Simulation summary

## polar orthorhombic (Pca21) HfO2 with Al on 3.12% of the cation sites and F on 1.56% of the anion sites, stress-free, one quasi-random Hf31AlO63F cell, lowest unconstrained path found for polarization reversal in 32 formula units
r2SCAN+rVV10 results
volume per cation site (TS): 32.73 Å^3
calculated bandgap energy (at the transition state): 4.91 eV

## antipolar o-Hf0.5Zr0.5O2 (Pbca) with 6.25% Y cation substitution compensated by 1.56% vacancies on the O sublattice, εxx = εyy = +3% referred to the polar phase's (001) plane, this phase's own lowest-energy orientation, one SQS realization, Hf15Zr15Y2O63
r2SCAN+rVV10 results
volume/cation: 34.65 Å^3
average in-plane stress (positive = tensile, negative = compressive): 10.3 GPa

## tetragonal ZrO2 (P42/nmc) with Si on 12.5% of cation sites in a layer-by-layer filling of adjacent cation planes normal to the polar phase's b axis, no applied stress or strain, modeled with a Zr28Si4O64 cell
r2SCAN+rVV10 results
volume/cation: 32.57 Å^3

## wurtzite-type AlN with scandium on 25% of the cation sites, filling adjoining basal planes sequentially, no applied stress or strain, modeled with an Al36Sc12N48 cell
r2SCAN+rVV10 results
volume/cation: 22.63 Å^3
ratio of lattice constants c/a: 1.606
average internal structural parameter u: 0.3819

## La,Ge-codoped polar orthorhombic (Pca2_1) ZrO2 with La on 6.25% and Ge on 3.12% of the cation sites and compensating vacancies on 1.56% of the O sites, zero stress, single Zr29La2GeO63 SQS, homogeneous polarization switching via Pbcm, O ions crossing the cation planes
r2SCAN+rVV10 results
volume per cation site (TS): 33.82 Å^3
calculated bandgap energy (at the transition state): 3.82 eV

## antipolar orthorhombic (Pbca) HfO2 with Y on 12.5% of the cation sites, Ce on 6.25% of the cation sites and compensating vacancies on 3.12% of the O sites, stress-free, one quasi-random Hf26Y4Ce2O62 cell
r2SCAN+rVV10 results
volume/cation: 34.04 Å^3

## wurtzite AlN doped with 50% Sc on the cation sites, uniform switching path through layered-hexagonal, (0001) film, ε_biax = +2%, one quasirandom Al24Sc24N48 cell
r2SCAN+rVV10 results
volume per cation site (TS): 22.65 Å^3
(c/a)_TS: 1.271
calculated bandgap energy (at the transition state): 1.35 eV

## Li-Ta co-doped wurtzite AlN with 12.5% Li and 12.5% Ta on the cation sites, fully relaxed, single Al36Li6Ta6N48 SQS
r2SCAN+rVV10 results
volume/cation: 21.62 Å^3
ratio of lattice constants c/a: 1.519
average internal structural parameter u: 0.4006

## antipolar orthorhombic (Pbca) ZrO2 with Si on 6.25% of the cation sites, clamped to the polar phase's (111) plane at +1% biaxial strain, in its own lowest orientation, one quasi-random Zr30Si2O64 cell
r2SCAN+rVV10 results
volume/cation: 33.85 Å^3
average in-plane stress (positive = tensile, negative = compressive): 4.8 GPa

## Y,Ga-codoped polar orthorhombic (Pca2_1) Hf0.5Zr0.5O2 with Y on 6.25% and Ga on 6.25% of the cation sites and compensating vacancies on 3.12% of the O sites, σ = 0, one Hf14Zr14Y2Ga2O62 SQS supercell, coherent polarization reversal with polar/spacer layer exchange
r2SCAN+rVV10 results
volume per cation site (TS): 33.96 Å^3
calculated bandgap energy (at the transition state): 4.16 eV

## wurtzite AlN, (0001) film at +3% biaxial strain
r2SCAN+rVV10 results
volume/cation: 21.60 Å^3
ratio of lattice constants c/a: 1.527
average internal structural parameter u: 0.3902
average in-plane stress (positive = tensile, negative = compressive): 12.9 GPa

## polar orthorhombic (Pca21) ZrO2 with uncompensated vacancies on 1.56% of the O sites, stress-free, Zr32O63 cell
r2SCAN+rVV10 results
volume/cation: 33.84 Å^3
average polar anion displacement relative to the fluorite structure: 0.298 Å

## rock-salt GaN co-doped with 16.7 at.% Zn and 8.33 at.% Nb (cation basis), fully relaxed, single Ga36Zn8Nb4N48 SQS
r2SCAN+rVV10 results
volume/cation: 19.34 Å^3

## Mg-Zr co-doped wurtzite GaN with 8.33% Mg and 8.33% Zr on the cation sites, stress-free, one Ga40Mg4Zr4N48 SQS, most favourable unconstrained ferroelectric reversal path identified in a cell of 48 f.u.
r2SCAN+rVV10 results
volume per cation site (TS): 24.02 Å^3
(c/a)_TS: 1.622
calculated bandgap energy (at the transition state): 2.05 eV

## t-Hf0.5Zr0.5O2:Be (P42/nmc) with 3.12% Be on the cation sublattice and 1.56% charge-compensating V_O on the O sublattice, εxx = εyy = -2% referred to the polar phase's (001) plane, this phase's own lowest-energy orientation, one SQS realization, Zr16Hf15BeO63
r2SCAN+rVV10 results
volume/cation: 32.41 Å^3
average in-plane stress (positive = tensile, negative = compressive): -8.2 GPa

## non-polar orthorhombic (Pbcn) HfO2 with V on 12.5% of the cation sites and compensating vacancies on 3.12% of the cation sites, stress-free, one quasi-random Hf27V4O64 cell
r2SCAN+rVV10 results
volume/cation: 35.40 Å^3

## non-polar orthorhombic (Pbcn) HfO2 with Si on 6.25% of the cation sites and uncompensated vacancies on 1.56% of the O sites, stress-free, one quasi-random Hf30Si2O63 cell
r2SCAN+rVV10 results
volume/cation: 34.70 Å^3

## polar Pca2₁ HfO2 containing Al on 6.25% of cation sites together with compensating O-site vacancies on 1.56% of O sites, (001) thin film under -3% biaxial strain, one quasirandom Hf30Al2O63 supercell
r2SCAN+rVV10 results
volume/cation: 31.49 Å^3
average polar anion displacement relative to the fluorite structure: 0.264 Å
average in-plane stress (positive = tensile, negative = compressive): -15.1 GPa

## polar orthorhombic (Pca21) HfO2 with Ti on 6.25% of the cation sites, stress-free, one quasi-random Hf30Ti2O64 cell
r2SCAN+rVV10 results
volume/cation: 32.82 Å^3
average polar anion displacement relative to the fluorite structure: 0.284 Å

## Zn-Si co-doped wurtzite Al0.75Sc0.25N with 8.33% Zn and 8.33% Si on the cation sites, stress-free, one Al28Sc12Si4Zn4N48 SQS, most favourable unconstrained ferroelectric reversal path identified in a cell of 48 f.u.
r2SCAN+rVV10 results
volume per cation site (TS): 22.62 Å^3
(c/a)_TS: 1.538
calculated bandgap energy (at the transition state): 2.54 eV

## antipolar o-ZrO2 (Pbca) with 3.12% Mg cation substitution compensated by 1.56% vacancies on the O sublattice, εxx = εyy = -2% referred to the polar phase's (111) plane, this phase's own lowest-energy orientation, one SQS realization, Zr31MgO63
r2SCAN+rVV10 results
volume/cation: 33.02 Å^3
average in-plane stress (positive = tensile, negative = compressive): -6.6 GPa

## V,N-codoped polar orthorhombic HfO2 (Pca2₁) with V on 12.5% of cation sites and N on 6.25% of anion sites, fully relaxed, single Hf28V4O60N4 SQS
r2SCAN+rVV10 results
volume/cation: 33.24 Å^3
average polar anion displacement relative to the fluorite structure: 0.183 Å

## polar Pca2₁ HfO2 containing Ni on 9.38% of cation sites together with compensating O-site vacancies on 4.69% of O sites, fully relaxed, single Hf29Ni3O61 SQS
r2SCAN+rVV10 results
volume/cation: 32.83 Å^3
average polar anion displacement relative to the fluorite structure: 0.240 Å
total spin moment of the supercell, FM-initialized: 6 μB

## In-doped layered hexagonal GaN (4.17% of cation sites, layers held flat), fully relaxed, single Ga46In2N48 SQS
r2SCAN+rVV10 results
volume/cation: 22.52 Å^3
ratio of lattice constants c/a: 1.424